ferroelectric orthorhombic HfO2, La-on-Hf substitution (La_Hf), charge +2, spin 3/2, about C1 symmetry, nucleus: O with 3 Hf at 2.08 to 2.30 Å and 1 O at 2.26 Å, 2.79 Å from the atom with the most spin / hybrid DFT (HSE06) (remark: a lower, rearranged state exists; the ground state is unsure; the defect's images may have set the spin's place; the electron may be partly the host's own) / isotropic part of the ¹⁷O hyperfine tensor: -17.9 MHz / A_dip(¹⁷O) (A∥ = A_iso + 2A_dip): -26.1 MHz / CQ(¹⁷O): -8.06 MHz / η: 0.26 / spin-up minus spin-down electron count in the atom's Voronoi cell: 0.489 electrons / l = 0 projected spin population in the atom's PAW sphere: 0.010 electrons
theta-Al2O3 (space group C2/m), N–N complex (N_O–N_O), charge -1, spin 1/2, on the O site with 3 Al at a mean 1.79 Å and the O site with 3 Al at a mean 1.79 Å, about C2h symmetry, nucleus: O with 3 Al at 1.75 to 1.90 Å, 2.81 Å from the atom with the most spin, mean of 4 alike / PBEsol on HSE06 geometries (remark: this charge is never the stable one) / isotropic part of the ¹⁷O hyperfine tensor: -1.38 MHz / A_dip(¹⁷O) (A∥ = A_iso + 2A_dip): -1.18 MHz / CQ(¹⁷O): 2.74 MHz / spin-up minus spin-down electron count in the atom's Voronoi cell: 0.007 electrons